HSE06 on r²SCAN geometries gives an O atom (bonded to 1 In and 2 Ga; 2.57 Å from the defect) at an O vacancy holding one H (charge +1; as H on metal; the missing O was bonded to 2 In and 1 Ga; nearest metals Ga at 1.9 Å, In at 2.3 Å, In at 2.6 Å, Zn at 2.8 Å and In at 3.1 Å) in amorphous phase of InGaZnO4 (270 K/ps quench) (remark: such values missed their lab check; a learned potential made the glass) a quadrupole coupling C_Q of ¹⁷O of 5.56 MHz. LAK on r²SCAN geometries gives an O atom (bonded to 1 In, 1 Ga and 1 Zn; 3.89 Å from the defect) at an O vacancy (charge +2; the missing O was bonded to 2 In, 1 Ga and 1 Zn; nearest metals In at 2.1 Å, Ga at 2.2 Å, Zn at 2.5 Å, Zn at 3.6 Å and In at 3.6 Å) in amorphous In-Ga-Zn-O (In:Ga:Zn = 1:3:2) (remark: such values missed their lab check; a learned potential made the glass) a quadrupole coupling C_Q of ¹⁷O of 4.72 MHz. HSE06 on r²SCAN geometries gives an O atom (bonded to 2 Ga and 2 Zn; to 2 Ga and 1 Zn without the defect; 2.82 Å from the defect) at an O vacancy (charge +2; the missing O was bonded to 1 Ga and 3 Zn; nearest metals Zn at 2.0 Å, Zn at 2.3 Å, Zn at 2.5 Å, Ga at 3.2 Å and Ga at 3.2 Å) in amorphous Ga-Zn oxide (Ga:Zn = 1:1) (remark: such values missed their lab check; a learned potential made the glass; includes a lasting rearrangement of the glass) a quadrupole coupling C_Q of ¹⁷O of -3.83 MHz. r²SCAN predicts that an O atom (bonded to 1 In, 1 Ga and 1 Zn; 3.25 Å from the defect) at an O vacancy (charge 0; the missing O was bonded to 1 In and 2 Ga; nearest metals Ga at 1.5 Å, Ga at 1.6 Å, In at 2.3 Å, Zn at 3.1 Å and Ga at 3.4 Å) in amorphous In-Ga-Zn-O (In:Ga:Zn = 1:1:2) (remark: such values missed their lab check; a learned potential made the glass) has a quadrupole coupling C_Q of ¹⁷O of 5.57 MHz and a field-gradient asymmetry η of 0.23. r²SCAN predicts that an O atom (bonded to 1 Ga and 2 Zn at 1.82 to 1.97 Å) (the lower in coupling of 2 such) in amorphous Ga-Zn-O with Ga:Zn = 1:5 (defect-free quenched configuration #1) (remark: such values missed their lab check; a learned potential made the glass) has a quadrupole coupling C_Q of ¹⁷O of 5.25 MHz and a field-gradient asymmetry η of 0.44. r²SCAN predicts that an O atom (bonded to 3 Ga; to 2 In and 2 Ga without the defect; 2.94 Å from the defect) at interstitial H (charge +1; as a hydroxyl; nearest metals Ga at 2.3 Å, Ga at 2.5 Å, Zn at 2.7 Å, Ga at 3.3 Å and In at 3.3 Å) in amorphous In-Ga-Zn-O (In:Ga:Zn = 2:1:2) (remark: such values missed their lab check; a learned potential made the glass; includes a lasting rearrangement of the glass) has a quadrupole coupling C_Q of ¹⁷O of -2.32 MHz and a field-gradient asymmetry η of 0.38. r²SCAN predicts that an O atom (bonded to 2 In and 1 Ga at 1.88 to 2.24 Å) in amorphous In-Ga-Zn-O (In:Ga:Zn = 3:2:1) (defect-free quenched configuration #1) (remark: such values missed their lab check; a learned potential made the glass) has a quadrupole coupling C_Q of ¹⁷O of 5.30 MHz and a field-gradient asymmetry η of 0.46. LAK on r²SCAN geometries predicts that an O atom (bonded to 3 In; to 4 In without the defect; 2.76 Å from the defect) at an O vacancy holding one H (charge +1; as H on metal; the missing O was bonded to 4 In; nearest metals In at 1.9 Å, In at 2.2 Å, In at 2.3 Å, In at 2.5 Å and In at 3.7 Å) in amorphous In2O3 (remark: such values missed their lab check; a learned potential made the glass; the sign means little, as η is near 1) has a quadrupole coupling C_Q of ¹⁷O of 3.49 MHz. LAK on r²SCAN geometries gives an O atom (bonded to 3 Ga; 3.80 Å from the defect) at interstitial H (charge -1; as H on metal; nearest metals Ga at 1.7 Å, Ga at 1.8 Å, Ga at 2.3 Å, Ga at 2.8 Å and In at 3.3 Å) in amorphous In-Ga-O with In:Ga = 1:5 (remark: such values missed their lab check; a learned potential made the glass; usually not the lowest form at this charge) a quadrupole coupling C_Q of ¹⁷O of 5.16 MHz. r²SCAN gives an O atom (bonded to 1 Ga and 3 Zn at 1.84 to 2.45 Å) in amorphous Ga-Zn-O with Ga:Zn = 1:2 (defect-free quenched configuration #2) (remark: such values missed their lab check; a learned potential made the glass) a quadrupole coupling C_Q of ¹⁷O of -3.93 MHz and a field-gradient asymmetry η of 0.09. r²SCAN gives an O atom (bonded to 3 In and 1 Ga; to 2 In and 1 Ga without the defect; 3.61 Å from the defect) at interstitial H (charge -1; as H on metal; nearest metals In at 1.7 Å, Ga at 2.3 Å, In at 3.0 Å, Ga at 3.2 Å and Ga at 3.2 Å) in amorphous In-Ga-O with In:Ga = 3:1 (remark: such values missed their lab check; a learned potential made the glass; the structure isn't a minimum in HSE06; usually not the lowest form at this charge; includes a lasting rearrangement of the glass) a quadrupole coupling C_Q of ¹⁷O of -3.04 MHz and a field-gradient asymmetry η of 0.86. LAK on r²SCAN geometries gives an O atom (bonded to 1 Ga and 2 Zn; 3.70 Å from the defect) at an O vacancy (charge +2; the missing O was bonded to 1 In and 2 Zn; nearest metals In at 2.1 Å, Zn at 2.3 Å, Zn at 3.0 Å, Ga at 3.3 Å and Zn at 3.4 Å) in amorphous In-Ga-Zn-O (In:Ga:Zn = 1:3:6) (remark: such values missed their lab check; a learned potential made the glass) a quadrupole coupling C_Q of ¹⁷O of 6.12 MHz. LAK on r²SCAN geometries predicts that an O atom (bonded to 1 In, 1 Ga and 1 Zn; 2.92 Å from the defect) at an O vacancy holding two H (charge +2; as one H on metal and a hydroxyl; the missing O was bonded to 2 In and 1 Ga; nearest metals Ga at 1.7 Å, In at 2.1 Å, Zn at 3.2 Å, In at 3.3 Å and Zn at 3.4 Å) in amorphous In-Ga-Zn-O (In:Ga:Zn = 5:1:6) (remark: such values missed their lab check; a learned potential made the glass) has a quadrupole coupling C_Q of ¹⁷O of 4.04 MHz. HSE06 on r²SCAN geometries predicts that an O atom (bonded to 2 In and 1 Ga; 3.69 Å from the defect) at an O vacancy (charge +2; the missing O was bonded to 4 In; nearest metals In at 2.1 Å, In at 2.2 Å, In at 2.6 Å, In at 2.9 Å and In at 3.5 Å) in amorphous In-Ga-Zn oxide (In:Ga:Zn = 2:1:1) (remark: such values missed their lab check; a learned potential made the glass) has a quadrupole coupling C_Q of ¹⁷O of 5.05 MHz. HSE06 on r²SCAN geometries gives an O atom (bonded to 3 In; 3.25 Å from the defect) at interstitial H (charge -1; as H on metal; nearest metals In at 1.8 Å, Ga at 1.8 Å, In at 3.1 Å, Ga at 3.1 Å and In at 3.4 Å) in amorphous In-Ga-Zn-O (In:Ga:Zn = 3:1:1) (remark: such values missed their lab check; a learned potential made the glass; usually not the lowest form at this charge) a quadrupole coupling C_Q of ¹⁷O of 5.88 MHz. r²SCAN with semicore states predicts that an O atom (bonded to 3 In and 1 Zn at 2.01 to 2.34 Å) in amorphous In-Zn-O with In:Zn = 5:1 (defect-free quenched configuration #2) (remark: such values missed their lab check; a learned potential made the glass) has a quadrupole coupling C_Q of ¹⁷O of 1.97 MHz.